wurtzite CdS (P63mc) with Cl on 1.39% of the S sites (2.8×10²⁰ cm⁻³), periodic array of neutral dopants, at the undoped r2SCAN+rVV10 lattice, no spin-orbit coupling
functional: DFT-r2SCAN
remark: not checked against measurements
free-electron-to-donor ratio n/ND: 1

heavily Ce-doped α-Ga2O3 (R-3c), [Ce] = 6.5×10²⁰ cm⁻³ (1.56% of Ga sites), periodic array of neutral dopants, at the undoped r2SCAN lattice, no spin-orbit coupling
functional: TASK on r2SCAN geometries
remark: not checked against measurements; one dopant per cell can't show mixed charge states; dopant states pin the Fermi level, so the carrier count is an estimate
free-electron-to-donor ratio n/ND: 0.17

BP (space group F-43m) doped with Te to 2.7×10²¹ cm⁻³ (6.25% substitution of P), periodic array of neutral dopants, at the undoped r2SCAN lattice, no spin-orbit coupling
functional: HSE06 on r2SCAN geometries
remark: not checked against measurements
free-electron-to-donor ratio n/ND: 1
computed EC − EV of the undoped host: 1.962 eV

Ia-3 phase of In2O3 with fluorine incorporated at 1.04% of its oxygen sites (4.8×10²⁰ dopants per cm³), periodic array of neutral dopants, at the undoped r2SCAN lattice, no spin-orbit coupling
functional: LAK on r2SCAN geometries
remark: not checked against measurements
free-electron-to-donor ratio n/ND: 1

hexagonal WSe2 (2H, P63/mmc) with 6.25% Br occupancy of the Se site (2.0×10²¹ Br atoms/cm³), bulk layered crystal, periodic array of neutral dopants, at the undoped r2SCAN+rVV10 lattice, no spin-orbit coupling
functional: LAK on r2SCAN+rVV10 geometries
remark: not checked against measurements
free-electron-to-donor ratio n/ND: 1

heavily hafnium-doped GaN (P63mc, 2.78% of the gallium replaced, 1.2×10²¹ dopant atoms/cm³), periodic array of neutral dopants, at the undoped r2SCAN lattice, no spin-orbit coupling
functional: DFT-r2SCAN
remark: not checked against measurements
free-electron-to-donor ratio n/ND: 1

InGaZnO4 (R3m) with Ti on 25% of the Zn sites (3.1×10²¹ cm⁻³), crystal with Ga and Zn in separate layers, periodic array of neutral dopants, at the undoped r2SCAN lattice, site symmetry m, no spin-orbit coupling
functional: TASK on r2SCAN geometries
remark: not checked against measurements; another form is close in energy, and other methods may prefer it; one dopant per cell can't show mixed charge states; dopant states pin the Fermi level, so the carrier count is an estimate
free-electron-to-donor ratio n/ND: 0.87

In2O3 (Ia-3) with Se on 3.12% of the In sites (9.5×10²⁰ cm⁻³), periodic array of neutral dopants, site beside 6 O, at the undoped r2SCAN lattice, site symmetry 1, no spin-orbit coupling
functional: LAK on r2SCAN geometries
remark: not checked against measurements; another form is close in energy, and other methods may prefer it; one dopant per cell can't show mixed charge states
free-electron-to-donor ratio n/ND: 1